monoclinic ordered Hg₀.₃₇₅Zn₀.₆₂₅Se (Pm)
functional: DFT-r2SCAN
mean atomic volume: 25.1 Å³ per atom

orthorhombic AuPd₂Zn₄AgO₈(124) surface (Pmmm)
functional: DFT-r2SCAN
surface formation energy: 1.16 J/m2